When a chromium substitutional on aluminum in corundum (alumina) (charge -2, spin 5/2, about C3 symmetry, nucleus: Al with 6 O at 1.83 to 1.99 Å, 3.24 Å from the atom with the most spin, mean of 3 alike) is calculated with PBEsol on HSE06 geometries (remark: the isotropic part lacks core polarization), the isotropic component of the aluminum-27 hyperfine interaction is 2.71 MHz and the ²⁷Al dipolar hyperfine coupling b (A∥ = a_iso + 2b) is 0.58 MHz. When an iridium substitutional on aluminum in AlN (aluminum nitride) (charge +1, spin 1/2, about C1 symmetry, nucleus: Al with 4 N at 1.87 to 1.92 Å, 3.17 Å from the atom with the most spin) is calculated with hybrid DFT (HSE06) (remark: the isotropic part lacks core polarization), the isotropic component of the aluminum-27 hyperfine interaction is 19.2 MHz and the ²⁷Al dipolar hyperfine coupling b (A∥ = a_iso + 2b) is 1.25 MHz.